At the DFT (PBEsol) level, a freestanding sheet of HfSTe (isotropic in-plane strain of +1.5%) shows a lowest optical phonon at the zone centre (negative if imaginary) of 77.26 cm⁻¹. According to SevenNet-l3i5 (machine-learned potential), AlLa2ScO6 (space group R3, No. 146) has a lowest optical phonon at the zone centre (negative if imaginary) of 109.4 cm⁻¹. At the MACE-MPA-0+D3(BJ) (machine-learned potential) level, trigonal Cs3Sb2Br9 (-1% [1-100] uniaxial strain) shows a lowest optical phonon at the zone centre (negative if imaginary) of 18.00 cm⁻¹. According to SevenNet-l3i5 (machine-learned potential), TiMo2AlCo8 (space group P3m1) has a lowest optical phonon at the zone centre (negative if imaginary) of 26.33 cm⁻¹. At the DFT (LDA) level, CdCaF4 (space group P4/mmm, No. 123) (remark: doubtful) shows a lowest optical phonon at the zone centre (negative if imaginary) of 148.7 cm⁻¹. At the DFT (PBEsol) level, WHfC2 (space group P4/mmm, No. 123) shows a lowest optical phonon at the zone centre (negative if imaginary) of 143.8 cm⁻¹. According to DFT (PBE), Zn2TeS (space group P-4m2, No. 115) has a lowest optical phonon at the zone centre (negative if imaginary) of 66.69 cm⁻¹. At the MACE-MPA-0 (machine-learned potential) level, PbSi2C2Sn (space group Imm2) shows a lowest optical phonon at the zone centre (negative if imaginary) of 29.18 cm⁻¹. At the MACE-MPA-0+D3(BJ) (machine-learned potential) level, B2NAs (space group P-4m2, No. 115) ((110) biaxial strain, ε = +0.5%) (remark: doubtful: it relaxed to a cell whose proportions differ from the given one's by over 8%) shows a lowest optical phonon at the zone centre (negative if imaginary) of 308.8 cm⁻¹. According to DFT (PBEsol), InPt3 (space group Pm-3m, No. 221) (fixed Ag3In cell) has a lowest optical phonon at the zone centre (negative if imaginary) of 68.53 cm⁻¹. According to PET-OMat-S (machine-learned potential), Sn6C5Ge (space group Cm, No. 8) has a lowest optical phonon at the zone centre (negative if imaginary) of 61.95 cm⁻¹. According to EAM (force field), Mo2W (space group Fmmm, No. 69) has a lowest optical phonon at the zone centre (negative if imaginary) of 124.5 cm⁻¹. According to DFT (r2SCAN), ScInN2 (space group P4/mmm) (+3% uniaxial strain along [001], other dimensions held) has a lowest optical phonon at the zone centre (negative if imaginary) of 131.3 cm⁻¹. According to DFT (PBEsol), Ga2NiPt (space group P4/mmm, No. 123) has a lowest optical phonon at the zone centre (negative if imaginary) of 72.51 cm⁻¹. At the PET-MAD-S 1.6 (machine-learned potential) level, Tl2CdGeTe4 (space group I-42m) (+2% uniaxial strain along [001]) shows a lowest optical phonon at the zone centre (negative if imaginary) of 21.14 cm⁻¹. At the DFT (PBEsol) level, α-Ti (space group P63/mmc) shows a lowest optical phonon at the zone centre (negative if imaginary) of 127.0 cm⁻¹.